DFT results

An N atom (in Br2H2HfN; bonded to 2 H and Hf; accepting an H bond from O) of the adsorbed product of the step O-HfBr3* + NH3 → O-HfBr2(NH2)* + HBr (earlier: HfBr4 binds at O-H and loses Br as HBr) on α-cristobalite SiO₂(101) surface with 4.9 single silanol groups per nm² (coverage 0.61 per nm²) was studied in r²SCAN ΔSCF on r²SCAN+rVV10 geometries (remark: not checked against measurements; the product may have lower forms), where its core-level N 1s binding-energy shift (relative to N bonded to 3 H in gaseous NH3) equals -1.63 eV, its initial-state part of the N 1s shift (relative to N bonded to 3 H in gaseous NH3) equals 0.66 eV and its final-state (screening) part of the N 1s shift (relative to N bonded to 3 H in gaseous NH3) equals -2.29 eV.